## Pt2Se3Te (space group P3m1), +1% uniaxial strain along [1-100]
optPBE-vdW results
density of electronic states g(E) within roughly 0.2 eV on either side of the Fermi level: 0.310 states/eV per atom
strain-induced change in total energy: 0.693 meV per atom
uniaxial stress (tension positive): 0.996 GPa